Crystal & System & Functional & Remark & Ga solution energy with β-Ga2O3 as the Ga source and monoclinic ZrO2 as the sink [eV per Ga] & Doping-induced change in the vacuum level difference (dopant-side surface minus opposite surface) [eV] \\
\hline
T-phase (P42/nmc) ZrO2 (101) film with 6 layers of metal ions and vacuum on both sides & orientation given for a 3.6 × 3.6 × 5.2 Å bulk cell, uncapped, gallium doping in the outermost cation plane, 2 Ga in place of Zr with 1 oxygen vacancy per 45 Å² cell & PBEsol on r2SCAN+rVV10 geometries & not checked against measurements & 0.304 & 0.13 \\